Simulation summary

| formula | system | method | remark | result |
|---|---|---|---|---|
| amorphous InGaZnO_x (In/Ga/Zn molar ratio 1/3/2) | O atom (neighbours Ga at 1.90 Å (which has 4 O), Ga at 2.04 Å (5 O), Zn at 2.05 Å (4 O); 2.38 Å from the defect) at an O vacancy (charge +2; the missing O was bonded to 2 In, 1 Ga and 1 Zn; nearest metals In at 2.1 Å, Ga at 2.2 Å, Zn at 2.5 Å, Zn at 3.6 Å and In at 3.6 Å), broadened by 1 eV, energy scale aligned to the experimental peak of ZnO | r²SCAN with half a core hole | such values missed their lab check; a learned potential made the glass | oxygen K-edge XAS onset (0.25 Mb cross-section threshold) 531.62 eV; O K-edge XAS centroid (528–548 eV) 538.44 eV; location of the 1st of 3 maxima in the O K-edge absorption cross-section 534.2 eV; energy position of oxygen K-edge XANES peak 2 of 3 536.2 eV; energy of the 3rd of 3 absorption maxima at the oxygen K edge 539.2 eV |
| amorphous InGaZnO_x (In/Ga/Zn molar ratio 4/1/1) | O atom (neighbours Ga at 1.94 Å (which has 4 O), Ga at 1.98 Å (3 O), In at 2.23 Å (6 O), In at 2.41 Å (5 O); 1.71 Å from the defect) at an O vacancy (charge 0; the missing O was bonded to 1 In and 2 Ga; nearest metals Ga at 1.4 Å, In at 1.9 Å, Ga at 2.0 Å, In at 3.5 Å and In at 3.6 Å), broadened by 1 eV, energy scale aligned to the experimental peak of ZnO | r²SCAN with half a core hole | such values missed their lab check; a learned potential made the glass | oxygen K-edge XAS onset (0.25 Mb cross-section threshold) 531.84 eV; O K-edge XAS centroid (528–548 eV) 538.25 eV; location of the 1st of 2 maxima in the O K-edge absorption cross-section 533.7 eV; energy position of oxygen K-edge XANES peak 2 of 2 537.0 eV |
| low-density amorphous structure of InGaZnO4 at 5.24 grams per cubic centimetre | O atom (neighbours Ga at 1.96 Å (which has 5 O), Zn at 2.00 Å (4 O), In at 2.03 Å (5 O)), defect-free, melt-quenched sample 2, broadened by 1 eV, energy scale aligned to the experimental peak of ZnO | r²SCAN with half a core hole | such values missed their lab check; a learned potential made the glass | oxygen K-edge XAS onset (0.25 Mb cross-section threshold) 530.64 eV; O K-edge XAS centroid (528–548 eV) 538.92 eV; location of the 1st of 3 maxima in the O K-edge absorption cross-section 534.5 eV; energy position of oxygen K-edge XANES peak 2 of 3 539.9 eV; energy of the 3rd of 3 absorption maxima at the oxygen K edge 541.4 eV |
| amorphous In-Ga mixed oxide with a molar In-to-Ga ratio of 1:1 | O atom (neighbours Ga at 1.87 Å (which has 4 O), Ga at 1.89 Å (5 O), In at 2.02 Å (5 O)), defect-free, melt-quenched sample 3, broadened by 1 eV, energy scale aligned to the experimental peak of ZnO | r²SCAN with a full core hole | such values missed their lab check; a learned potential made the glass | oxygen K-edge XAS onset (0.25 Mb cross-section threshold) 532.12 eV; O K-edge XAS centroid (528–548 eV) 538.85 eV; location of the 1st of 3 maxima in the O K-edge absorption cross-section 534.5 eV; energy position of oxygen K-edge XANES peak 2 of 3 537.0 eV; energy of the 3rd of 3 absorption maxima at the oxygen K edge 539.9 eV |
| amorphous InGaZnO_x (In/Ga/Zn molar ratio 10/1/1) | O atom (neighbours In at 2.11 Å (which has 5 O), In at 2.23 Å (6 O), In at 2.25 Å (5 O), In at 2.42 Å (5 O); 2.62 Å from the defect) at an O vacancy (charge 0; the missing O was bonded to 3 In; nearest metals In at 1.8 Å, In at 1.8 Å, In at 3.0 Å, In at 3.2 Å and In at 3.5 Å), broadened by 1 eV, energy scale aligned to the experimental peak of ZnO | r²SCAN with half a core hole | such values missed their lab check; a learned potential made the glass | oxygen K-edge XAS onset (0.25 Mb cross-section threshold) 530.78 eV; O K-edge XAS centroid (528–548 eV) 537.89 eV; location of the 1st of 4 maxima in the O K-edge absorption cross-section 533.1 eV; energy position of oxygen K-edge XANES peak 2 of 4 535.4 eV; energy of the 3rd of 4 absorption maxima at the oxygen K edge 537.6 eV; O K-edge XANES peak energy (peak 4 of 4) 544.2 eV |
| amorphous In-Zn oxide (In:Zn = 1:3) | O atom (neighbours Zn at 1.95 Å (which has 3 O), Zn at 1.98 Å (4 O), In at 2.09 Å (5 O), In at 2.13 Å (6 O); 2.78 Å from the defect) at an O vacancy (charge 0; the missing O was bonded to 2 In and 2 Zn; nearest metals Zn at 1.6 Å, In at 2.0 Å, Zn at 2.2 Å, In at 2.6 Å and Zn at 2.7 Å), 1 eV broadening, energy scale calibrated to ZnO's measured peak | r²SCAN with a full core hole | such values missed their lab check; a learned potential made the glass; it may ionize in a larger cell | oxygen K-edge XAS onset (0.25 Mb cross-section threshold) 531.71 eV; O K-edge XAS centroid (528–548 eV) 538.76 eV; location of the 1st of 2 maxima in the O K-edge absorption cross-section 535.5 eV; energy position of oxygen K-edge XANES peak 2 of 2 537.9 eV |
| amorphous InGaZnO_x (In/Ga/Zn molar ratio 5/1/3) | O atom (neighbours Zn at 1.97 Å (which has 4 O), Zn at 2.03 Å (4 O), In at 2.14 Å (5 O), In at 2.19 Å (5 O)), defect-free, melt-quenched sample 3, broadened by 1 eV, energy scale aligned to the experimental peak of ZnO | r²SCAN with a full core hole | such values missed their lab check; a learned potential made the glass | oxygen K-edge XAS onset (0.25 Mb cross-section threshold) 531.84 eV; O K-edge XAS centroid (528–548 eV) 538.54 eV; location of the 1st of 3 maxima in the O K-edge absorption cross-section 533.4 eV; energy position of oxygen K-edge XANES peak 2 of 3 538.3 eV; energy of the 3rd of 3 absorption maxima at the oxygen K edge 545.9 eV |
| amorphous In-Zn mixed oxide with a molar In-to-Zn ratio of 1:1 | O atom (neighbours Zn at 1.94 Å (which has 3 O), Zn at 2.03 Å (4 O), Zn at 2.04 Å (4 O), In at 2.10 Å (5 O); 1.7 Å from the defect) at an O vacancy (charge +2; the missing O was bonded to 1 In and 3 Zn; nearest metals Zn at 2.0 Å, Zn at 2.2 Å, Zn at 2.5 Å, In at 2.6 Å and Zn at 3.4 Å), broadened by 1 eV, energy scale aligned to the experimental peak of ZnO | r²SCAN with a full core hole | such values missed their lab check; a learned potential made the glass | oxygen K-edge XAS onset (0.25 Mb cross-section threshold) 532.09 eV; O K-edge XAS centroid (528–548 eV) 538.56 eV; location of the 1st of 2 maxima in the O K-edge absorption cross-section 533.6 eV; energy position of oxygen K-edge XANES peak 2 of 2 539.1 eV |